Computed values

Formula  Case  Method  Remark  Result
bare Ru(0001)  reaction Hf(NMe2)4 → C8H23HfN4* + H* (by C-H scission; Hf(NMe2)4 = tetrakis(dimethylamido)hafnium) at a full inhibitor layer of pivalic acid (bound by tBuCOOH → C5H9O2* + ½ H2; 3.8 per nm²), 1.57 nm² cell, gas at 10 Pa  transition-state theory on rev-vdW-DF2//r2SCAN+rVV10  not checked against measurements; assumes that the H is carried off; with estimated vibrations  log10 of the net rate per site in s⁻¹ at 150 °C, ignoring competing reactions -18.5; log10 of the net rate per site in s⁻¹ at 250 °C, ignoring competing reactions -16.2; log10 of the net rate per site in s⁻¹ at 350 °C, ignoring competing reactions -14.7
a-SiO₂ with a surface OH coverage of 4.1 per nm²  reaction O-H* + Ru(EtCp)2 → O-Ru(EtCp)* + EtCpH (Ru(EtCp)2 = bis(ethylcyclopentadienyl)ruthenium) at a full inhibitor layer of bis(dimethylamino)dimethylsilane (bound by SiMe2(NMe2)2 + H* → SiC4H12N* + C2H7N; 2.1 per nm²), 1.45 nm² surface unit cell, gas-phase pressure of 10 Pa  transition-state theory on r2SCAN+rVV10  not checked against measurements; one patch of a glass that a learned potential made; the slab has a lower form; with estimated vibrations  log10 of the net rate per site in s⁻¹ at 150 °C, ignoring competing reactions -31.3; log10 of the net rate per site in s⁻¹ at 250 °C, ignoring competing reactions -25.9; log10 of the net rate per site in s⁻¹ at 350 °C, ignoring competing reactions -22.3
a-Al₂O₃ with a surface OH coverage of 7.2 per nm²  reaction O-H* + MoCl5 → O-MoCl4* + HCl at a full inhibitor layer of hexafluoroacetylacetone (enol) (bound by Hhfac + OH* → C5HO2F6* + H2O; 2.7 per nm²), less one molecule per cell,, 1.11 nm² surface unit cell, gas-phase pressure of 10 Pa  transition-state theory on optB88-vdW//r2SCAN+rVV10  not checked against measurements; one patch of a glass that a learned potential made; the slab has a lower form; with estimated vibrations  log10 of the net rate per site in s⁻¹ at 250 °C, ignoring competing reactions 0.8; log10 of the net rate per site in s⁻¹ at 400 °C, ignoring competing reactions 0.2; log10 of the net rate per site in s⁻¹ at 550 °C, ignoring competing reactions -0.2
Mo(110) (clean surface)  reaction Mo(NtBu)2(NMe2)2 → Mo(NtBu)(NMe2)2* + NtBu* (Mo(NtBu)2(NMe2)2 = bis(tert-butylimido)bis(dimethylamido)molybdenum) at a full inhibitor layer of butanethiol (bound by BuSH → C4H9S* + ½ H2; 5.9 per nm²), less one molecule per cell,, 1.54 nm² surface unit cell, gas-phase pressure of 10 Pa  transition-state theory on optB88-vdW//r2SCAN+rVV10  not checked against measurements; a surface atom is drawn up, over an unknown barrier; from a constrained structure, not a true saddle; its electronic state is in doubt; the final products' energy is unknown; with estimated vibrations  log10 of the net rate per site in s⁻¹ at 150 °C, ignoring competing reactions -69.7; log10 of the net rate per site in s⁻¹ at 250 °C, ignoring competing reactions -57.6; log10 of the net rate per site in s⁻¹ at 350 °C, ignoring competing reactions -49.4
a-HfO₂ with a surface OH coverage of 6.7 per nm²  reaction [C4H9S]* + MoO2Cl2 → Cl* + [C4H9S]MoO2Cl at a full inhibitor layer of butanethiol (bound by BuSH + OH* → C4H9S* + H2O; 3.3 per nm²), less one molecule per cell,, 1.19 nm² surface unit cell, gas-phase pressure of 10 Pa  transition-state theory on optB88-vdW//r2SCAN+rVV10  not checked against measurements; from a constrained structure, not a true saddle; one patch of a glass that a learned potential made; the constraint may raise the top; with estimated vibrations  log10 of the net rate per site in s⁻¹ at 250 °C, ignoring competing reactions 3.6; log10 of the net rate per site in s⁻¹ at 400 °C, ignoring competing reactions 3.8; log10 of the net rate per site in s⁻¹ at 550 °C, ignoring competing reactions 3.4
a-Si₃N₄ with 4.3 NH₂/nm² and 4.3 NH/nm²  reaction AsH3 → AsH2* + H* (with the H going to the surface's N, opening one of the surface's Si-N bonds), 1.16 nm² surface unit cell, gas-phase pressure of 10 Pa  transition-state theory on HSE06-D3(BJ)//r2SCAN+rVV10  r2SCAN+rVV10 missed its lab check on sticking probabilities; its edge-sharing tetrahedra may be unusually reactive; one patch of a glass that a learned potential made; the product can fall back, so it assumes a further step that takes 1 s; the slab has a lower form  log10 of the net rate per site in s⁻¹ at 150 °C, ignoring competing reactions -10.2; log10 of the net rate per site in s⁻¹ at 250 °C, ignoring competing reactions -10.5; log10 of the net rate per site in s⁻¹ at 350 °C, ignoring competing reactions -10.7; log10 of the net rate per site in s⁻¹ at 450 °C, ignoring competing reactions -10.7
bare W(110)  reaction HfI4 → HfI3* + I* at a full inhibitor layer of bis(dimethylamino)dimethylsilane (bound by SiMe2(NMe2)2 → SiC4H12N* + C2H6N*; 1.3 per nm²), less one molecule per cell,, 1.48 nm² cell, gas at 10 Pa  transition-state theory on r2SCAN+rVV10  not checked against measurements; the product can fall back, so it assumes a further step that takes 1 s; with estimated vibrations  log10 of the net rate per site in s⁻¹ at 150 °C, ignoring competing reactions 3.5; log10 of the net rate per site in s⁻¹ at 250 °C, ignoring competing reactions 3.1; log10 of the net rate per site in s⁻¹ at 350 °C, ignoring competing reactions 2.8
Cu₂O(100) model of the Cu native oxide, with 5.6 bridging OH sites per nm²  reaction MoOCl4 → MoOCl3* + Cl*, 1.43 nm² surface unit cell, gas-phase pressure of 10 Pa  transition-state theory on r2SCAN+rVV10  this method missed its lab check on sticking probabilities; a spin crossing wasn't calculated; an electron probably moves on adsorption; the product can fall back, so it assumes a further step that takes 1 s  log10 of the net rate per site in s⁻¹ at 150 °C, ignoring competing reactions -5.8; log10 of the net rate per site in s⁻¹ at 250 °C, ignoring competing reactions -4.7; log10 of the net rate per site in s⁻¹ at 350 °C, ignoring competing reactions -3.9; log10 of the net rate per site in s⁻¹ at 450 °C, ignoring competing reactions -3.3